DFT results

* CuAl(1 1 0) [P4/mmm], film 7.9 angstroms in thickness: r²SCAN (remark: doubtful: it includes the strain energy of another functional's geometry) E_surf 1.37 J/m²
* fluorite-type CoSi₂(1 1 1) [Fm-3m], film 15.3 angstroms in thickness: PET-OMat-S (machine-learned potential) E_surf 1.28 J/m²
* WTiN(11-20) [P3m1], film 7.5 angstroms in thickness: PBEsol (remark: doubtful: it includes the strain energy of another functional's geometry) E_surf 3.00 J/m²
* Ge₂STe(0 1 0) [Cm], film 4.0 angstroms in thickness: PBE E_surf 0.16 J/m²